crystal; theory; interface energy per unit area [J/m²]
LaPd3 on O-terminated diamond(001); r2SCAN meta-GGA; -3.22
IrSn2 on GaN (000-1); r2SCAN meta-GGA; 1.75